First-principles data

With GFN1-xTB (tight binding), we obtain for Al6NAs5 (R3, rhombohedral) a bulk modulus of 53 GPa.

Calculations on ZnGeO3 (R32, rhombohedral) (keeping the NiGeO3 lattice) with SevenNet-l3i5 (machine-learned potential) yield a bulk modulus of 214 GPa.

Calculations on InAlCl6 (C2, monoclinic) with PET-OMat-S+D3(BJ) (machine-learned potential) yield a bulk modulus of 18 GPa.

Calculations on Mg2LuSbO6 (R3, rhombohedral) (keeping the Mg2ScSbO6 lattice) with GGA-PBEsol yield a bulk modulus of 181 GPa.

Calculations on TaMo6Cr (Cm, monoclinic) with MACE-MPA-0 (machine-learned potential) yield a bulk modulus of 294 GPa.

With GGA-PBEsol, we obtain for H8Ni3P2O12 (P2_1/c, monoclinic) a bulk modulus of 93 GPa.

With MACE-MPA-0 (machine-learned potential), we obtain for V2Co4PtGeSi4 (I4mm, tetragonal) a bulk modulus of 216 GPa.

Calculations on TiPd7 (P-6m2, hexagonal) with PET-OMat-S (machine-learned potential) yield a bulk modulus of 173 GPa.

Calculations on Pb2CdSTe2 (I4/mmm) with SevenNet-0 (machine-learned potential) yield a bulk modulus of 26 GPa.

Calculations on HfGe2Si3N8 (Pm, monoclinic) with MACE-MPA-0 (machine-learned potential) yield a bulk modulus of 172 GPa.

Calculations on Ta2Ni2AlIn (P-4m2, tetragonal) (keeping the Ta2Pt2AlIn lattice) with r²SCAN yield a bulk modulus of 83 GPa.

Calculations on FePt5Zn4 (P4/mmm, tetragonal) with GGA-PBEsol yield a bulk modulus of 208 GPa.

With GGA-PBEsol, we obtain for Cd3SbI3 (Pm-3m, cubic) a bulk modulus of 41 GPa.

With EAM (force field), we obtain for Al5PtNi2 (I4/mmm, tetragonal) a bulk modulus of 111 GPa.

Calculations on Ga3Al2P2Sb3 (I-4m2, tetragonal) (keeping the Ga3Al2As2Sb3 lattice) with GGA-PBEsol yield a bulk modulus of 50 GPa.

Calculations on Al2GeTe (I-42d) (at 4 GPa) with PET-OMAD-S (machine-learned potential) yield a bulk modulus of 70 GPa.

Calculations on AuCu2Sn4 (C2/m) with GGA-PBEsol yield a bulk modulus of 83 GPa.

Calculations on MgZn5S3Te3 (P3m1, trigonal) with MACE-MPA-0 (machine-learned potential) yield a bulk modulus of 44 GPa.